DFT results

[PBE+U] NaLaVO4 (P4/nmm, no. 129): E_f = -2.9 eV per atom
[DFT (r2SCAN)] ordered In0.875Al0.125Sb0.875As0.125 (Pm, no. 6): E_f = -0.2 eV per atom
[DFT (PBE)] Mn3Rh3Sn2 (P4mm) (remark: doubtful: it includes the strain energy of another functional's geometry): E_f = 0.0 eV per atom
[vdW-DF-cx] willemite-II Si3N4: E_f = -1.3 eV per atom; vs experiment: Si3N4 (β, P63): formation enthalpy = -852 kJ/mol
[LAK] KTiOTe (Pmm2, no. 25) (remark: doubtful: it includes the strain energy of another functional's geometry): E_f = -1.6 eV per atom
[AM05] SrMgTe2 (P4/mmm, no. 123): E_f = -1.1 eV per atom
[DFT (PBE)] Ca2Ga2O5 (Ima2, no. 46): E_f = -2.4 eV per atom
[DFT (PBEsol)] Fe3CoB4 (Pm, no. 6): E_f = -0.4 eV per atom
[PET-MAD-S 1.6 (machine-learned potential)] SbGa5As6 (P31m, no. 157): E_f = -0.2 eV per atom
[DFT (PBEsol)] Y3Ag2HgMg3 (Amm2, no. 38): E_f = -0.2 eV per atom
[DFT (PBEsol)] NiMn (P4/mmm, no. 123) (remark: doubtful: the run may have ended in a false, metastable or unconverged electronic or spin state): E_f = -0.1 eV per atom
[DFT (PBEsol)] BaSrZr2O6 (P4/mmm): E_f = -3.4 eV per atom